First-principles data

HSE06 gives Ti on Si's site next to interstitial F in 4H-SiC [P63mc] (4H polytype, charge 0, spin 1/2, on the quasi-cubic site of Si, about Cs symmetry, nucleus: C with 4 Si at 1.88 to 1.90 Å, 5.05 Å from the atom with the most spin) (remark: this charge is never the stable one) a principal ¹³C hyperfine value (smallest in size) of 10.6 MHz, a principal ¹³C hyperfine value (middle in size) of 10.7 MHz, a principal ¹³C hyperfine value (largest in size) of 13.2 MHz and a core-polarization part of the isotropic ¹³C hyperfine coupling of -0.62 MHz.